Computed values

Crystal	Space group	System	Functional	Remark	Result
a-In-Zn-O (cation ratio In:Zn = 1:1)	-	O atom (bonded to 3 In and 1 Zn; 3.56 Å from the defect) at interstitial H (charge +1; as a hydroxyl; nearest metals Zn at 2.5 Å, Zn at 2.6 Å, Zn at 2.6 Å, Zn at 2.7 Å and Zn at 2.7 Å)	HSE06 on r2SCAN geometries	such values missed their lab check; a learned potential made the glass; the structure isn't a minimum in HSE06; includes a lasting rearrangement of the glass	¹⁷O quadrupole coupling constant (C_Q) 3.58 MHz
gaseous ZnEt2(NHMe2)	-	-	PBE0-D3(BJ)	-	Zn-C bond distance, center to ligand 1.966 angstrom; Zn-N bond distance, center to ligand 2.324 angstrom; intrinsic atomic orbital charge on the central Zn 1.21 e; q_Bader(Zn), central atom 0.84 e
ruthenium interstitial in amorphous Si2N2O	-	q = +1, EF = Eg/2 above the VBM, average of the lowest-energy sites of all cells	HSE06 on r2SCAN geometries	not checked against measurements; a learned potential made the glass; the guest binds to a flaw of the glass in some cells; the glass settled further in some cells	solution energy relative to a free Ru atom -2.24 eV
Li + Cd system (two neutral atoms in free space)	-	head-on impact, CM-frame energies, lowest electronic state obtained	scalar-relativistic MP2	not checked against measurements	closest-approach distance at 1000 eV 0.3279 angstrom; closest-approach distance at 3000 eV 0.1952 angstrom
4H-carborundum	P63mc, no. 186	Sn(C) center, 4H, hexagonal carbon site, +2 charge state, defect density 1e20 cm⁻³, electron-phonon scattering neglected	PBEsol (partly with r2SCAN force constants) + T-matrix and Boltzmann transport	the same calculation in r2SCAN missed its lab check on dopants that give free carriers; the defect's scattering is probably a little low; rough, as its electronic state depends on the k-points; the force constants are rough; sensitive to a small gap between the defect's levels	average inverse phonon lifetime due to defects at 2 THz 9.7 ns⁻¹; average inverse phonon lifetime due to defects at 3 THz 330 ns⁻¹; average inverse phonon lifetime due to defects at 4 THz 170 ns⁻¹; average inverse phonon lifetime due to defects at 6 THz 200 ns⁻¹; average inverse phonon lifetime due to defects at 8 THz 180 ns⁻¹; average inverse phonon lifetime due to defects at 12 THz 140 ns⁻¹
a 4-atom Cu cluster on Cu(111)	-	unreacted with the surface	DFT-PBEsol	the same calculation in r2SCAN+rVV10 missed its lab check	energy of the heaped or upright form less the flat-lying form 0.72 eV
reaction SiH2OCH(CH2N(CH3)2)(CH3)* → SiHOCH(CH2N(CH3)2)(CH3)* + H* on Ni/Si-terminated NiSi(010) (axes b < a < c)	-	-	optB88-vdW//rev-vdW-DF2	the same calculation in rev-vdW-DF2 missed its lab check; further bonds break past the saddle	activation barrier relative to the adsorbed reactant 0.29 eV
O2-on-Se defect in unsupported monolayer InSe	-	-	hybrid DFT (HSE06)	not checked against measurements	E_form (neutral, O2(g) and Se(s) reservoirs) -2.32 eV
w-aluminium nitride	-	Au(Al) center, energetically preferred configuration in each charge state	DFT (r2SCAN)	not checked against measurements	P_min (q = -2, EF at VBM), lowest principal value of the elastic dipole tensor Pij (P > 0 for expansion) 4.6 eV; P2 (principal elastic dipole components ordered P1 ≤ P2 ≤ P3, positive = expansive), q = -2, EF = E_VBM 21.6 eV; maximum eigenvalue of the elastic dipole tensor Pij for q = -2 and EF = E_VBM (positive = expansive) 21.6 eV
a-SiO2 functionalized with OH at 4.1 groups/nm²	-	O atom (in a molecule with no bond to the surface; bonded to C and Si) of intact adsorbed Si(nPr)(OMe)3, at a coverage of 0.69/nm²	PBEsol ΔSCF on r2SCAN+rVV10 geometries	not checked against measurements; one small patch, and a learned potential made the glass; the surface is metastable, as it has a lower form	core-level O 1s binding-energy shift (relative to O bonded to C and Si in gaseous Si(nPr)(OMe)3) 0.08 eV
TaN	P-6m2	dissolved Al, rich limits set by the pure elements or spontaneous vacancies, ignoring other compounds	RPBE on r2SCAN geometries	the same calculation in r2SCAN missed its lab check; may not be converged with the cell's size; this route is in doubt	activation energy for N-vacancy-mediated diffusion at equilibrium under Ta-rich conditions, referenced to the most stable site 9.61 eV; equilibrium Ea for N-vacancy-assisted diffusion from the ground-state site, N-rich 15.28 eV
anatase (TiO2)_8 containing 2 substitutional Hf at Ti positions	-	single stress-free SQS cell, C2/m	r2SCAN+rVV10	not checked against measurements; functionals give different space groups	CN_eff(Hf) 6; largest hafnium shift from the ideal position 0.06 angstrom; largest oxygen shift from the ideal position 0.14 angstrom